DFT results

Within HISS, Hf2TeS3 (P-3m1) is found to have a calculated band gap of 1.01 eV.
Within HSE06, neutral Pt on the Mg site (PtMg) in Pt₂Sc₃Mg (Pmc2₁) (pure-element reservoirs, 24-atom supercell) (remark: doubtful: it includes the strain energy of another functional's geometry) is found to have a formation energy of -0.65 eV.
An As-on-N substitution (AsN) in chalcopyrite SnZnN₂ (1/16 substitution) was studied in PBEsol, where its substitution energy equals 1.48 eV.
A neutral Ge monovacancy (VGe) (next to 1 Ge and 4 Ru) in CoRu₃Ca₂Ge₄ (P4̄m2) (supercell of 30 atoms) was studied in HSE06 (remark: doubtful: the average over energy may be far from the value at the Fermi level itself, and can even change the other way), where its density of states within about 0.4 eV of the Fermi level equals 0.345 states/eV per atom.
Within PBEsol+DMFT, a (010)-oriented Co₂Fe₃Mn surface (Cmmm) (6.0 Å thick) is found to have a largest lasting moment of a d shell in the paramagnet of 2.453 μB and a largest instantaneous moment of a d shell of 2.935 μB.
The (111) surface of Sc6In2O (Fm-3m) (20.5 Å film) was studied in HSE06, where its calculated band gap equals 0.00 eV.
The (100) surface of FeRh2Ge (I4/mmm) (5.9 Å film) was studied in PBEsol, where its surface energy equals 2.08 J/m2.
Within HSE06, a Ta-on-Cr substitution (TaCr) in AuCrSe₄ (P2/m) (1/4 substitution) is found to have a calculated gap between filled and empty levels of 0.000 eV, a net spin moment of the cell of 3 μB and a largest spin moment on one atom of 3.100 μB.
A Zr-on-Sc substitution (ZrSc) in Al₄ScY (F4̄3m) (1/8 substitution) was studied in LDA, where its density of states within about 0.4 eV of the Fermi level equals 0.545 states/eV per atom.
BiIn₁₀Au₄ (P1̄) was studied in HSE06, where its density of states within about 0.4 eV of the Fermi level equals 0.318 states/eV per atom.
Cd3PtAu2 (P4/mmm) was studied in PBEsol, where its volume equals 17.7 Å³/atom.
Within HSEsol, a Sb-on-S substitution (SbS) (next to 1 Cr and 2 In) in a sheet of CrInS₃ (1/12 substitution) (remark: doubtful: the moment doesn't fit the electron count, so bands are partly filled on this k-mesh) is found to have a calculated gap between filled and empty levels of 0.000 eV, a net spin moment of the cell of 12 μB and a largest spin moment on one atom of 3.285 μB.
Within PBEsol, a neutral B interstitial in D019 Co3Pt (P63/mmc) (24-atom cell, from the pure elements) is found to have a formation energy of 0.78 eV.
Within LDA, the (101) surface of Ti3Ru2Pt (P4/mmm) (11.7 Å film) is found to have a density of states within about 0.2 eV of the Fermi level of 0.841 states/eV per atom.
Within r2SCAN, a (112̄0)-oriented AlW₂NbN₄ surface (P3m1) (6.0 Å thick) (remark: doubtful: the gap is so narrow that the bands may be crossed or inverted) is found to have a calculated band gap of 0.14 eV.
Within HISS, a (100)-oriented Sc₅GeS₅ surface (C2/m) (11.0 Å thick) (remark: doubtful: it includes the strain energy of another functional's geometry) is found to have a surface energy of 1.64 J/m2.
IrBa₂O₃ (Immm) was studied in r2SCAN, where its lattice constant a equals 3.885 Å, its lattice constant b equals 4.021 Å, its lattice constant c equals 13.41 Å, its density equals 8.164 g/cm³, its mean distance to the nearest neighbour equals 2.228 Å and its shortest distance between two atoms equals 1.942 Å.
A Bi-on-Sb substitution (BiSb) (site 2 of 2) in Al₂PSb (R3m) (1/8 substitution) was studied in RS-DDH, where its calculated widest gap near the Fermi level equals 0.913 eV and its calculated gap between filled and empty levels equals 0.913 eV.
Within r2SCAN, a (010)-oriented Ni₅Pt₆Si surface (Cmmm) (17.3 Å thick) is found to have a mean distance to the nearest neighbour of 2.558 Å, a distance between the film's outermost nuclei of 15.77 Å and a shortest distance between two atoms of 2.512 Å.
Within PET-MAD-S 1.6 (machine-learned potential), an Ag-on-Mo substitution (AgMo) in D019 Ir₃Mo (1/6 substitution) is found to have a substitution energy of 2.53 eV.
Within r2SCAN, a Cu-on-Pd substitution (CuPd) (site 2 of 3) in Ba₂Pd₄As₃Bi (C222) (1/12 substitution) is found to have a lattice constant a of 6.501 Å, a lattice constant b of 6.482 Å, a lattice constant c of 10.58 Å, a mean distance from the doped site to its 4 nearest neighbours of 2.564 Å and a change in volume per atom of -0.333 %.
Within MS-PBEl, Au₂Sb (P6₃/mmc) is found to have a density of states within about 0.2 eV of the Fermi level of 0.326 states/eV per atom.
Within PBE0, a neutral Sc monovacancy (VSc) (site 2 of 2) in InSc₄N₅ (R3̄m) (supercell of 30 atoms) is found to have a calculated widest gap near the Fermi level of 1.126 eV, a calculated gap between filled and empty levels of 0.000 eV, a net spin moment of the cell of 1 μB and a largest spin moment on one atom of 0.263 μB.
Within HSE06, a neutral C vacancy (next to 6 Ti) in TaTi3C4 (Pm-3m) (32-atom cell, from the pure elements) (remark: doubtful: it includes the strain energy of another functional's geometry) is found to have a formation energy of 0.72 eV.
A neutral Te monovacancy (VTe) (next to 4 Ni) in Ni₅AuTe₈ (I4̄m2) (pure-element reservoirs, 28-atom supercell) was studied in PBEsol, where its formation energy equals 1.94 eV.
Within Stillinger-Weber (force field), Cd₈SeTe₇ (Pmm2) is found to have a shear modulus (Hill average) of 20.91 GPa, a Young's modulus (Hill average) of 54.13 GPa, a highest zone-centre vibration of the computed cell of 229.8 cm⁻¹, a Poisson's ratio (Hill average) of 0.294, a longitudinal speed of sound in a polycrystal of 3.499 km/s and a transverse speed of sound in a polycrystal of 1.889 km/s.
TiZr₄N₅ (R3̄m) was studied in revTPSS (remark: doubtful: it includes the strain energy of another functional's geometry), where its formation energy equals -1.83 eV/atom.
Within optB88-vdW, Pt₃Sn₂S₂Se₈ (P3m1) is found to have a density of states within about 0.4 eV of the Fermi level of 0.143 states/eV per atom.
A Lu-on-Ba substitution (LuBa) in scheelite-type WBaO₄ (1/4 substitution) was studied in PBEsol, where its largest spin moment on one atom equals 0.190 μB.
Within r2SCAN, an Au-on-Cd substitution (AuCd) (site 1 of 2) in Hg₂CdTe₃ (Pm) (1/4 substitution) is found to have a substitution energy of 1.45 eV.
Within PBEsol, a (101̄0)-oriented RhMn₅ surface (P6̄2m) (7.5 Å thick) (remark: doubtful) is found to have a surface energy of 3.01 J/m2.
The (100) surface of BaPtIn3 (P4/nmm) (7.2 Å film) was studied in r2SCAN, where its work function equals 3.67 eV.